Computed values

r²SCAN+rVV10 run on K₃C₄S in P3m1 finished: density = 1.69 g cm⁻³, energy above the lowest-energy combination of other phases = 38 meV atom⁻¹, atomization energy per atom = 5.05 eV/atom, DOS(E_F) = 0.16 per eV per atom